Simulation summary

According to harmonic transition-state theory on rev-vdW-DF2, the reaction BHBr2* → BBr2* + H* on Mo(111) (remark: this method missed its lab check on barriers; only an estimate, as no saddle converged; a reactant or product has no intact minimum; further bonds break past the saddle) has a log₁₀ of the forward rate constant kf (s⁻¹) at 200 °C of 6.7, a log₁₀ of the forward rate constant kf (s⁻¹) at 300 °C of 7.8, a log₁₀ of the forward rate constant kf (s⁻¹) at 400 °C of 8.7 and a log10 of the probability of reaction per surface impingement from the gas at 300 °C of 0.0.
According to harmonic transition-state theory on rev-vdW-DF2, CH₃NH₂* → CH₃* + NH₂* over the Si-terminated (011) facet of IrSi (b < a < c) (remark: this method missed its lab check on barriers) has a log₁₀ of the forward rate constant kf (s⁻¹) at 200 °C of -5.3, a log₁₀ of the forward rate constant kf (s⁻¹) at 300 °C of -2.1, a log₁₀ of the forward rate constant kf (s⁻¹) at 400 °C of 0.2, a log10(k_rev/s⁻¹) at 300 °C, per site at unit coverages of -9.7 and a log10 of the probability of reaction per surface impingement from the gas at 300 °C of -5.8.
According to harmonic transition-state theory on rev-vdW-DF2, the surface reaction Rh(CH₃)(CO)₂(ads) + H(ads) → Rh(CO)₂(ads) + CH₄(ads) on Rh(211) (remark: this method missed its lab check on barriers) has a log10 of the site-normalized forward rate constant in s⁻¹ at unit coverages, 200 °C of 5.2, a log10 of the site-normalized forward rate constant in s⁻¹ at unit coverages, 300 °C of 6.6, a log10 of the site-normalized forward rate constant in s⁻¹ at unit coverages, 400 °C of 7.6 and a log10(k_rev/s⁻¹) at 300 °C, per site at unit coverages of 6.1.
According to harmonic transition-state theory on r2SCAN+rVV10//rev-vdW-DF2, RhH(PF₃)* → RhH* + PF₃* on Al/Rh-terminated RhAl(110) (remark: the same calculation in rev-vdW-DF2 missed its lab check on barriers; the barrier may be too low, as DFT didn't follow the whole path; an earlier saddle may be higher) has a log₁₀ of the forward rate constant kf (s⁻¹) at 200 °C of 2.4, a log₁₀ of the forward rate constant kf (s⁻¹) at 300 °C of 4.2, a log₁₀ of the forward rate constant kf (s⁻¹) at 400 °C of 5.5 and a log10(k_rev/s⁻¹) at 300 °C, per site at unit coverages of 6.4.
At the harmonic transition-state theory on optB88-vdW//rev-vdW-DF2 level, the decomposition of chemisorbed or physisorbed CH₃NH₂ to surface-bound CH₂NH₂ and H on Ni/Si-terminated NiSi(111) (remark: the same calculation in rev-vdW-DF2 missed its lab check on barriers; a much lower path may exist) shows a log₁₀ of the forward rate constant kf (s⁻¹) at 200 °C of -2.9, a log₁₀ of the forward rate constant kf (s⁻¹) at 300 °C of 0.0, a log₁₀ of the forward rate constant kf (s⁻¹) at 400 °C of 2.1, a log10(k_rev/s⁻¹) at 300 °C, per site at unit coverages of -2.0 and a log10 of the probability of reaction per surface impingement from the gas at 300 °C of -4.7.
At the harmonic transition-state theory on r2SCAN+rVV10//rev-vdW-DF2 level, the reaction Ir(CH2CHCH2)(CO)3* → Ir(CH2CCH2)(CO)3* + H* on Ir(111) (remark: the same calculation in rev-vdW-DF2 missed its lab check on barriers; a bond is so stretched that an adsorbate may be little more than its pieces; a ligand is bound by another atom than usual; the barrier may be far too high, as the path may not begin at the reactant's lowest pose; it probably has a faster way to split) shows a log₁₀ of the forward rate constant kf (s⁻¹) at 200 °C of 10.6, a log₁₀ of the forward rate constant kf (s⁻¹) at 300 °C of 11.1 and a log₁₀ of the forward rate constant kf (s⁻¹) at 400 °C of 11.5.
At the harmonic transition-state theory on r2SCAN+rVV10//rev-vdW-DF2 level, the reaction Mo(OH)* → Mo* + OH* on Mo/N-terminated β-Mo2N(001) (remark: the same calculation in rev-vdW-DF2 missed its lab check on barriers) shows a log₁₀ of the forward rate constant kf (s⁻¹) at 200 °C of 1.9, a log₁₀ of the forward rate constant kf (s⁻¹) at 300 °C of 3.6, a log₁₀ of the forward rate constant kf (s⁻¹) at 400 °C of 4.8 and a log10(k_rev/s⁻¹) at 300 °C, per site at unit coverages of 11.9.
According to harmonic transition-state theory on optB88-vdW//rev-vdW-DF2, the reaction Ta(N(CH3)2)3* → Ta(N(CH3)2)2* + N(CH3)2* on N-terminated ε-TaN(10-11) (remark: the same calculation in rev-vdW-DF2 missed its lab check on barriers) has a log₁₀ of the forward rate constant kf (s⁻¹) at 200 °C of 6.9, a log₁₀ of the forward rate constant kf (s⁻¹) at 300 °C of 7.9, a log₁₀ of the forward rate constant kf (s⁻¹) at 400 °C of 8.6 and a log10(k_rev/s⁻¹) at 300 °C, per site at unit coverages of 2.9.
At the harmonic transition-state theory on rev-vdW-DF2 level, the reaction SiH2Cl2* → SiH2Cl* + Cl* on W(110) (remark: this method missed its lab check on barriers; it probably has a faster way to split) shows a log₁₀ of the forward rate constant kf (s⁻¹) at 200 °C of 12.5, a log₁₀ of the forward rate constant kf (s⁻¹) at 300 °C of 12.6, a log₁₀ of the forward rate constant kf (s⁻¹) at 400 °C of 12.6, a log10(k_rev/s⁻¹) at 300 °C, per site at unit coverages of 5.5 and a log10 of the probability of reaction per surface impingement from the gas at 300 °C of 0.0.
At the harmonic transition-state theory on rev-vdW-DF2 level, the reaction P2* → 2 P* on Al-terminated RuAl(100) (remark: this method missed its lab check on barriers) shows a log₁₀ of the forward rate constant kf (s⁻¹) at 200 °C of 12.0, a log₁₀ of the forward rate constant kf (s⁻¹) at 300 °C of 12.1, a log₁₀ of the forward rate constant kf (s⁻¹) at 400 °C of 12.2 and a log10(k_rev/s⁻¹) at 300 °C, per site at unit coverages of 2.0.
At the harmonic transition-state theory on optB88-vdW//rev-vdW-DF2 level, the reaction Ru(CH3C(O)CHC(CH2)O)(acac)2* → Ru(acac)2* + CH3C(O)CHC(CH2)O* on Ru(0001) (acac: acetylacetonate) (remark: the same calculation in rev-vdW-DF2 missed its lab check on barriers; close to its periodic image, so may depend on the cell's size; the barrier may be too low, as DFT didn't follow the whole path) shows a log₁₀ of the forward rate constant kf (s⁻¹) at 200 °C of 7.3, a log₁₀ of the forward rate constant kf (s⁻¹) at 300 °C of 8.3, a log₁₀ of the forward rate constant kf (s⁻¹) at 400 °C of 9.1 and a log10(k_rev/s⁻¹) at 300 °C, per site at unit coverages of 5.5.
At the harmonic transition-state theory on rev-vdW-DF2 level, the surface reaction C₂H₅(ads) + O(ads) → C₂H₄(ads) + OH(ads) on Ni(111) (remark: this method missed its lab check on barriers) shows a log10 of the site-normalized forward rate constant in s⁻¹ at unit coverages, 200 °C of 4.2, a log10 of the site-normalized forward rate constant in s⁻¹ at unit coverages, 300 °C of 5.7, a log10 of the site-normalized forward rate constant in s⁻¹ at unit coverages, 400 °C of 6.8 and a log10(k_rev/s⁻¹) at 300 °C, per site at unit coverages of 4.5.
At the harmonic transition-state theory on r2SCAN+rVV10//rev-vdW-DF2 level, Al–I scission in adsorbed Al(CH₃CH(CH₂)CH₃)2I yielding surface-bound Al(CH₃CH(CH₂)CH₃)2 and I fragments on Al-terminated γ-TiAl(110) (remark: the same calculation in rev-vdW-DF2 missed its lab check on barriers; only an estimate, as no saddle converged; the slab's lower magnetic state isn't used) shows a log₁₀ of the forward rate constant kf (s⁻¹) at 200 °C of 11.8, a log₁₀ of the forward rate constant kf (s⁻¹) at 300 °C of 12.0, a log₁₀ of the forward rate constant kf (s⁻¹) at 400 °C of 12.1, a log10(k_rev/s⁻¹) at 300 °C, per site at unit coverages of 11.0 and a log10 of the probability of reaction per surface impingement from the gas at 300 °C of 0.0.
At the harmonic transition-state theory on rev-vdW-DF2 level, dissociation of adsorbed SiH₂Cl into SiHCl* and H* on Si-terminated NbSi₂(10-12) (remark: this method missed its lab check on barriers) shows a log₁₀ of the forward rate constant kf (s⁻¹) at 200 °C of 12.3, a log₁₀ of the forward rate constant kf (s⁻¹) at 300 °C of 12.5, a log₁₀ of the forward rate constant kf (s⁻¹) at 400 °C of 12.7 and a log10(k_rev/s⁻¹) at 300 °C, per site at unit coverages of 8.7.
At the harmonic transition-state theory on rev-vdW-DF2 level, the reaction cyclo[CH(SiCl2)CHCHCHCH]* → (Cp)* + SiCl2* on Sc/Si-terminated ScSi(010) (axes c < a < b) (remark: this method missed its lab check on barriers; the program warned about an electronic state; the saddle is mainly another motion than the bond's breaking; further bonds break past the saddle) shows a log₁₀ of the forward rate constant kf (s⁻¹) at 200 °C of 8.7, a log₁₀ of the forward rate constant kf (s⁻¹) at 300 °C of 9.3 and a log₁₀ of the forward rate constant kf (s⁻¹) at 400 °C of 9.8.
At the harmonic transition-state theory on optB88-vdW//rev-vdW-DF2 level, the reaction SiF2I* → SiF2* + I* on Si-terminated tetragonal WSi2(112) (remark: the same calculation in rev-vdW-DF2 missed its lab check on barriers; the saddle has no imaginary mode on a rigid slab; the surface itself rearranges) shows a log₁₀ of the forward rate constant kf (s⁻¹) at 200 °C of 10.6, a log₁₀ of the forward rate constant kf (s⁻¹) at 300 °C of 10.9, a log₁₀ of the forward rate constant kf (s⁻¹) at 400 °C of 11.1 and a log10(k_rev/s⁻¹) at 300 °C, per site at unit coverages of 8.1.
According to harmonic transition-state theory on optB88-vdW//rev-vdW-DF2, the reaction Si2H6* → SiH3SiH2* + H* on Si-terminated C54-TiSi2(111) precovered with 8.8 Si per nm² (1.36 nm² cell) (remark: the same calculation in rev-vdW-DF2 missed its lab check on clean surfaces' barriers) has a log₁₀ of the forward rate constant kf (s⁻¹) at 200 °C of 3.1, a log₁₀ of the forward rate constant kf (s⁻¹) at 300 °C of 4.6, a log₁₀ of the forward rate constant kf (s⁻¹) at 400 °C of 5.7, a log10(k_rev/s⁻¹) at 300 °C, per site at unit coverages of 0.4 and a log10 of the probability of reaction per surface impingement from the gas at 300 °C of -6.9.
At the harmonic transition-state theory on RPBE//rev-vdW-DF2 level, the reaction Si2* → 2 Si* on Al/Ni-terminated NiAl(110) (remark: the saddle has no imaginary mode on a rigid slab) shows a log₁₀ of the forward rate constant kf (s⁻¹) at 200 °C of 9.0, a log₁₀ of the forward rate constant kf (s⁻¹) at 300 °C of 9.7, a log₁₀ of the forward rate constant kf (s⁻¹) at 400 °C of 10.2 and a log10(k_rev/s⁻¹) at 300 °C, per site at unit coverages of 13.1.
At the harmonic transition-state theory on r2SCAN+rVV10//rev-vdW-DF2 level, the reaction Al(N(CH3)2)2* + TaF5* → Al(N(CH3)2)2F* + TaF4* on Al-terminated Al3Ta(110) (remark: the same calculation in rev-vdW-DF2 missed its lab check on barriers) shows a log10 of the site-normalized forward rate constant in s⁻¹ at unit coverages, 200 °C of 11.3, a log10 of the site-normalized forward rate constant in s⁻¹ at unit coverages, 300 °C of 11.5, a log10 of the site-normalized forward rate constant in s⁻¹ at unit coverages, 400 °C of 11.6 and a log10(k_rev/s⁻¹) at 300 °C, per site at unit coverages of 3.6.
At the harmonic transition-state theory on RPBE//rev-vdW-DF2 level, the decomposition of adsorbed CH₃C(CH₂)CH₃ to adsorbed CH₃C(CH)CH₃ and adsorbed H on the silicon-terminated (10-11) face of hexagonal MoSi₂ shows a log₁₀ of the forward rate constant kf (s⁻¹) at 200 °C of 3.7, a log₁₀ of the forward rate constant kf (s⁻¹) at 300 °C of 5.3, a log₁₀ of the forward rate constant kf (s⁻¹) at 400 °C of 6.4, a log10(k_rev/s⁻¹) at 300 °C, per site at unit coverages of 7.6 and a log10 of the probability of reaction per surface impingement from the gas at 300 °C of -9.7.
According to harmonic transition-state theory on r2SCAN+rVV10//rev-vdW-DF2, the dissociation of SiH₃N(C(CH₃)(NCH₃))(CH₃)* into SiH₂N(C(CH₃)(NCH₃))(CH₃)* and H* on Si-terminated NiSi₂(111) (remark: the same calculation in rev-vdW-DF2 missed its lab check on barriers; it probably has a faster way to split) has a log₁₀ of the forward rate constant kf (s⁻¹) at 200 °C of 12.0, a log₁₀ of the forward rate constant kf (s⁻¹) at 300 °C of 12.1, a log₁₀ of the forward rate constant kf (s⁻¹) at 400 °C of 12.2, a log10(k_rev/s⁻¹) at 300 °C, per site at unit coverages of 3.4 and a log10 of the probability of reaction per surface impingement from the gas at 300 °C of 0.0.
According to harmonic transition-state theory on RPBE//rev-vdW-DF2, the reaction CN* → C* + N* on Ni-terminated δ-Ni2Si(100) (axes b < a < c) (remark: the surface itself rearranges; a much lower path may exist) has a log₁₀ of the forward rate constant kf (s⁻¹) at 200 °C of -19.6, a log₁₀ of the forward rate constant kf (s⁻¹) at 300 °C of -14.1, a log₁₀ of the forward rate constant kf (s⁻¹) at 400 °C of -10.2 and a log10(k_rev/s⁻¹) at 300 °C, per site at unit coverages of 1.5.
At the harmonic transition-state theory on optB88-vdW//rev-vdW-DF2 level, the reaction Me-amd* + NH3* → HMe-amd* + NH2* on Cu(111) (HMe-amd: N,N'-dimethylacetamidine, Me-amd: N,N'-dimethylacetamidinate) (remark: the same calculation in rev-vdW-DF2 missed its lab check on barriers) shows a log10 of the site-normalized forward rate constant in s⁻¹ at unit coverages, 200 °C of 3.8, a log10 of the site-normalized forward rate constant in s⁻¹ at unit coverages, 300 °C of 5.1, a log10 of the site-normalized forward rate constant in s⁻¹ at unit coverages, 400 °C of 6.0 and a log10(k_rev/s⁻¹) at 300 °C, per site at unit coverages of 10.4.
According to harmonic transition-state theory on optB88-vdW//rev-vdW-DF2, dissociation of adsorbed SiClF₂ into SiF₂* and Cl* on Si-terminated Mo₅Si₃(110) (remark: the same calculation in rev-vdW-DF2 missed its lab check on barriers) has a log₁₀ of the forward rate constant kf (s⁻¹) at 200 °C of 9.4, a log₁₀ of the forward rate constant kf (s⁻¹) at 300 °C of 10.0, a log₁₀ of the forward rate constant kf (s⁻¹) at 400 °C of 10.5 and a log10(k_rev/s⁻¹) at 300 °C, per site at unit coverages of 4.3.